{"compound": "monoclinic (P21/c) ZrO2 with Ca on 6.25% of the cation sites and compensating vacancies on 3.12% of the O sites", "system": "stress-free, one quasi-random Zr30Ca2O62 cell", "method": "DFT (r2SCAN)", "remark": "not checked against measurements", "mean optical permittivity": 4.71}
{"compound": "ZrO2 in the tetragonal P42/nmc structure with Lu replacing 18.8% of the cations, charge-balanced by vacancies on 4.69% of the O sites", "system": "stress-free, one quasi-random Zr26Lu6O61 cell", "method": "hybrid DFT (HSE06)", "remark": "not checked against measurements; the tetragonal cell is distorted, and is tetragonal only on average; nearer to cubic than to tetragonal", "mean optical permittivity": 4.50}
{"compound": "HfO2:Fe (Pca2₁, 6.25% cation-site substitution, 1.56% of O sites vacant for charge balance)", "system": "stress-free, one quasi-random Hf30Fe2O63 cell", "method": "r2SCAN+rVV10", "remark": "not checked against measurements", "mean optical permittivity": 4.83}
{"compound": "Hf0.5Zr0.5O2:Y (Pca2₁, 12.5% cation-site substitution, 3.12% of O sites vacant for charge balance)", "system": "(111) film at +2% biaxial strain, one quasi-random Hf14Zr14Y4O62 cell", "method": "DFT-PBEsol", "remark": "not checked against measurements; the polar phase is strongly distorted", "mean optical permittivity": 5.14}
{"compound": "P21/c ZrO2 co-doped with 12.5% La and 6.25% Si on the cation sublattice, charge-compensated by vacancies on 3.12% of O sites", "system": "stress-free, one quasi-random Zr26La4Si2O62 cell", "method": "hybrid DFT (HSE06)", "remark": "not checked against measurements", "mean optical permittivity": 4.29}
{"compound": "polar orthorhombic (Pca21) HfO2 with Eu on 12.5% of the cation sites and compensating vacancies on 3.12% of the O sites", "system": "stress-free, one quasi-random Hf28Eu4O62 cell", "method": "r2SCAN+rVV10", "remark": "not checked against measurements", "mean optical permittivity": 4.62}
{"compound": "Pca2₁ ZrO2 with Sc on 6.25% and Nb on 6.25% of the cation sites", "system": "stress-free, one quasi-random Zr28Sc2Nb2O64 cell", "method": "DFT (r2SCAN)", "remark": "not checked against measurements", "mean optical permittivity": 5.11}
{"compound": "Pca2₁ ZrO2 with Ga on 6.25% and Ta on 6.25% of the cation sites", "system": "stress-free, one quasi-random Zr28Ga2Ta2O64 cell", "method": "r2SCAN+rVV10", "remark": "not checked against measurements", "mean optical permittivity": 5.05}
{"compound": "aluminum and niobium co-doped Hf0.5Zr0.5O2, monoclinic P21/c polymorph, 12.5% and 12.5% of cation sites respectively", "system": "stress-free, one quasi-random Hf12Zr12Al4Nb4O64 cell", "method": "DFT (LDA)", "remark": "not checked against measurements", "mean optical permittivity": 5.23}
{"compound": "monoclinic (P21/c) ZrO2 with Lu on 12.5% of the cation sites and compensating vacancies on 3.12% of the O sites", "system": "stress-free, one quasi-random Zr28Lu4O62 cell", "method": "DFT (r2SCAN)", "remark": "not checked against measurements", "mean optical permittivity": 4.69}
{"compound": "polar orthorhombic HfO2 with Ce substituting for 3.12% of the cations", "system": "stress-free, one quasi-random Hf31CeO64 cell", "method": "DFT-PBEsol", "remark": "not checked against measurements", "mean optical permittivity": 5.23}
{"compound": "monoclinic (P21/c) HfO2 with Ce on 12.5% of the cation sites", "system": "stress-free, one quasi-random Hf28Ce4O64 cell", "method": "r2SCAN+rVV10", "remark": "not checked against measurements", "mean optical permittivity": 4.84}
{"compound": "Hf0.5Zr0.5O2 in the tetragonal P42/nmc structure with Ba replacing 3.12% of the cations, charge-balanced by vacancies on 1.56% of the O sites", "system": "clamped to the polar phase's (001) plane at +1% biaxial strain, in its own lowest orientation, one quasi-random Zr16Hf15BaO63 cell", "method": "DFT (r2SCAN)", "remark": "not checked against measurements; the tetragonal cell is distorted, and is tetragonal only on average", "mean optical permittivity": 4.79}
{"compound": "HfO2 in the tetragonal P42/nmc structure with Sc replacing 6.25% of the cations, charge-balanced by vacancies on 1.56% of the O sites", "system": "clamped to the polar phase's (111) plane at +1% biaxial strain, in its own lowest orientation, one quasi-random Hf30Sc2O63 cell", "method": "DFT-PBEsol", "remark": "not checked against measurements; the tetragonal cell is distorted, and is tetragonal only on average", "mean optical permittivity": 5.09}
{"compound": "monoclinic Hf0.5Zr0.5O2 (P21/c) containing W substituents at 6.25% of cation sites, with charge neutrality kept by cation vacancies at 3.12% of cation sites", "system": "stress-free, one quasi-random Zr15Hf14W2O64 cell", "method": "DFT-PBEsol", "remark": "not checked against measurements", "mean optical permittivity": 5.25}
{"compound": "ZrO2, tetragonal, S.G. P42/nmc, 3.12% of cation sites occupied by Ce", "system": "stress-free, one quasi-random Zr31CeO64 cell", "method": "DFT (LDA)", "remark": "not checked against measurements", "mean optical permittivity": 5.68}